tetragonal B$_2$InSbSc$_6$ (P4/mmm) was studied in PET-OMAD-S (machine-learned potential), where its enthalpy of formation equals -0.58 eV atom⁻¹. Within DFT (r2SCAN), monoclinic InN$_3$ScY (C2/m) (C2/m configuration, 57% heteroatomic pairs) is found to have an enthalpy of formation of -1.35 eV atom⁻¹. tetragonal GeO$_6$Pb$_2$Ru (I4/m) was studied in SevenNet-0 (machine-learned potential), where its enthalpy of formation equals -1.15 eV atom⁻¹. tetragonal NiW$_2$ (I4/mmm) was studied in DFT (r2SCAN) (remark: doubtful: it includes the strain energy of another functional's geometry), where its enthalpy of formation equals 0.32 eV atom⁻¹. Ru3NiSi4 (R3) was studied in DFT (PBE), where its enthalpy of formation equals -0.57 eV atom⁻¹. hexagonal Fe$_3$SSe$_2$ (P$\bar{6}$m2) was studied in DFT (PBE), where its enthalpy of formation equals -0.11 eV atom⁻¹. A sheet of NbWSe4 was studied in MACE-MPA-0 (machine-learned potential), where its enthalpy of formation equals -0.73 eV atom⁻¹. Within DFT (PBE), hexagonal AlSb$_3$Sc$_2$ (P$\bar{6}$m2) is found to have an enthalpy of formation of -0.52 eV atom⁻¹. Within WC, monoclinic IrPd$_2$PtSi$_4$ (Pm) (remark: doubtful: it includes the strain energy of another functional's geometry) is found to have an enthalpy of formation of -0.68 eV atom⁻¹. Within rev-vdW-DF2, orthorhombic AsHgI$_2$N (Amm2) is found to have an enthalpy of formation of 0.21 eV atom⁻¹. GeSb2Se4 (I-4m2) was studied in DFT-LDA, where its enthalpy of formation equals -0.16 eV atom⁻¹. orthorhombic Ba$_2$F$_3$N$_3$Ru$_2$ (Fmm2) was studied in DFT (PBE), where its enthalpy of formation equals -1.38 eV atom⁻¹.